[r²SCAN+U] CdMnVO₄ [No. 74]: maximum magnetic moment on an individual atom = 4.11 Bohr magnetons, magnetization = 0.83 T, FM stabilisation energy against the most favourable competing order = 11 meV per magnetic atom
[r²SCAN+U] Li₂MnTeO₆ [No. 146]: maximum magnetic moment on an individual atom = 2.61 Bohr magnetons, magnetization = 0.00 T, FM stabilisation energy against the most favourable competing order = -1 meV per magnetic atom
[r²SCAN+U] MnICl [C2/m]: maximum magnetic moment on an individual atom = 4.49 Bohr magnetons, magnetization = 0.00 T, FM stabilisation energy against the most favourable competing order = -2 meV per magnetic atom
[DFT (r2SCAN)] BaPbMn₂O₆ [No. 186]: maximum magnetic moment on an individual atom = 2.41 Bohr magnetons, magnetization = 0.00 T, FM stabilisation energy against the most favourable competing order = -80.9 meV per magnetic atom
[DFT (r2SCAN)] Ni₂Co₃O₈ [No. 166]: maximum magnetic moment on an individual atom = 1.41 Bohr magnetons, magnetization = 0.09 T, Fermi-level spin polarization magnitude = 100 %, FM stabilisation energy against the most favourable competing order = 36 meV per magnetic atom
[DFT (r2SCAN)] KLaMn₄As₄ [No. 123]: maximum magnetic moment on an individual atom = 3.81 Bohr magnetons, magnetization = 0.00 T, Fermi-level spin polarization magnitude = 0.0 %, FM stabilisation energy against the most favourable competing order = -346 meV per magnetic atom
[r²SCAN+U] RuVF6 [P-1] (remark: the magnetic order is undecided): maximum magnetic moment on an individual atom = 1.52 Bohr magnetons, magnetization = 0.12 T
[DFT (r2SCAN)] Ta2FeCo3Al2 [P-4m2] (remark: the magnetic order is undecided): maximum magnetic moment on an individual atom = 1.09 Bohr magnetons, magnetization = 0.34 T, Fermi-level spin polarization magnitude = 100 %, FM stabilisation energy against the most favourable competing order = 4 meV per magnetic atom
[r²SCAN+U] Cu₂TiF₈ [No. 2]: maximum magnetic moment on an individual atom = 0.75 Bohr magnetons, magnetization = 0.00 T, FM stabilisation energy against the most favourable competing order = -176.1 meV per magnetic atom
[r²SCAN+U] KMnF4 [P21/c] (remark: the magnetic order is undecided): maximum magnetic moment on an individual atom = 3.27 Bohr magnetons, magnetization = 0.54 T, FM stabilisation energy against the most favourable competing order = 0.0 meV per magnetic atom [measured: KMnF4 (phase not stated): ordered moment = 3.06 μB (for Mn, 1.6 K, neutron powder diffraction)]
[DFT (r2SCAN)] MgNiRh₂B [No. 127]: maximum magnetic moment on an individual atom = 1.00 Bohr magnetons, magnetization = 0.16 T, Fermi-level spin polarization magnitude = 1 %, FM stabilisation energy against the most favourable competing order = 25 meV per magnetic atom
[r²SCAN+rVV10] MnSnO₃(OH) [No. 9]: maximum magnetic moment on an individual atom = 3.21 Bohr magnetons, magnetization = 0.00 T, FM stabilisation energy against the most favourable competing order = -12.2 meV per magnetic atom
[DFT (r2SCAN)] Sr₂NiFeN₂ [No. 136]: maximum magnetic moment on an individual atom = 2.09 Bohr magnetons, magnetization = 0.00 T, Fermi-level spin polarization magnitude = 0.0 %, FM stabilisation energy against the most favourable competing order = -10 meV per magnetic atom
[r²SCAN+U] BaFeO4 [Pnma]: maximum magnetic moment on an individual atom = 1.43 Bohr magnetons, magnetization = 0.00 T, FM stabilisation energy against the most favourable competing order = -5 meV per magnetic atom
[DFT (r2SCAN)] K3Mn2P2F [P4/nmm]: maximum magnetic moment on an individual atom = 3.85 Bohr magnetons, magnetization = 0.00 T, FM stabilisation energy against the most favourable competing order = -493 meV per magnetic atom
[r²SCAN+U] Ba₂VF₆ [No. 139]: maximum magnetic moment on an individual atom = 2.22 Bohr magnetons, magnetization = 0.00 T, FM stabilisation energy against the most favourable competing order = -24 meV per magnetic atom
[r²SCAN+U] Sr₂CoGaO₅ [No. 9]: maximum magnetic moment on an individual atom = 2.84 Bohr magnetons, magnetization = 0.00 T
[r²SCAN+rVV10] V₆Ni₁₆Si₇ G-phase (remark: the magnetic order is undecided): maximum magnetic moment on an individual atom = 1.75 Bohr magnetons, magnetization = 0.12 T, Fermi-level spin polarization magnitude = 4 %, FM stabilisation energy against the most favourable competing order = -25 meV per magnetic atom
[DFT (r2SCAN)] V₂Co₅Si₃ [No. 87]: maximum magnetic moment on an individual atom = 1.24 Bohr magnetons, magnetization = 0.74 T, Fermi-level spin polarization magnitude = 100 %, FM stabilisation energy against the most favourable competing order = 70 meV per magnetic atom
[r²SCAN+U] CrNbO4 [I41md]: maximum magnetic moment on an individual atom = 2.41 Bohr magnetons, magnetization = 0.00 T, FM stabilisation energy against the most favourable competing order = -1 meV per magnetic atom
[DFT (r2SCAN)] Rb₃Cr(O₂)₄ [No. 121] (remark: the magnetic order is undecided): maximum magnetic moment on an individual atom = 1.06 Bohr magnetons, magnetization = 0.06 T, FM stabilisation energy against the most favourable competing order = 0.0 meV per magnetic atom
[r²SCAN+U] BeAl₂VO₆ [No. 19] (remark: the magnetic order is undecided): maximum magnetic moment on an individual atom = 0.77 Bohr magnetons, magnetization = 0.13 T, FM stabilisation energy against the most favourable competing order = 0.0 meV per magnetic atom
[r²SCAN+rVV10] CrH(NH₂)₂ [No. 63]: maximum magnetic moment on an individual atom = 2.11 Bohr magnetons, magnetization = 0.00 T, FM stabilisation energy against the most favourable competing order = -124 meV per magnetic atom
[DFT (r2SCAN)] ZnTi₂Se₄ [No. 227]: maximum magnetic moment on an individual atom = 0.85 Bohr magnetons, Fermi-level spin polarization magnitude = 98 %
[DFT-PBE] Mn₂FeO₄Br [No. 129]: maximum magnetic moment on an individual atom = 3.05 Bohr magnetons, magnetization = 0.43 T, FM stabilisation energy against the most favourable competing order = -104 meV per magnetic atom
[DFT (r2SCAN)] YCoC₂H [No. 38]: maximum magnetic moment on an individual atom = 0.55 Bohr magnetons, magnetization = 0.00 T, Fermi-level spin polarization magnitude = 0.0 %, FM stabilisation energy against the most favourable competing order = -23 meV per magnetic atom
[DFT (r2SCAN)] NaCoSe [No. 51]: maximum magnetic moment on an individual atom = 1.91 Bohr magnetons, magnetization = 0.00 T, Fermi-level spin polarization magnitude = 0.0 %, FM stabilisation energy against the most favourable competing order = -12 meV per magnetic atom
[r²SCAN+rVV10] K₂WTcO₆ [No. 225]: maximum magnetic moment on an individual atom = 1.38 Bohr magnetons, magnetization = 0.00 T, Fermi-level spin polarization magnitude = 0.0 %, FM stabilisation energy against the most favourable competing order = -209.6 meV per magnetic atom
[DFT (r2SCAN)] KNiO₂ [No. 92]: maximum magnetic moment on an individual atom = 1.64 Bohr magnetons, magnetization = 0.00 T, FM stabilisation energy against the most favourable competing order = -232 meV per magnetic atom
[r²SCAN+U] SrMnCrThO₆ [No. 2]: maximum magnetic moment on an individual atom = 3.28 Bohr magnetons, magnetization = 0.00 T, FM stabilisation energy against the most favourable competing order = -25.1 meV per magnetic atom
[r²SCAN+U] RbCuFeF7 [C2]: maximum magnetic moment on an individual atom = 3.96 Bohr magnetons, magnetization = 0.00 T, FM stabilisation energy against the most favourable competing order = -1 meV per magnetic atom
[DFT (r2SCAN)] Mn₂VPN₄ [No. 4] (remark: the magnetic order is undecided): maximum magnetic moment on an individual atom = 3.74 Bohr magnetons, magnetization = 0.00 T, FM stabilisation energy against the most favourable competing order = -86 meV per magnetic atom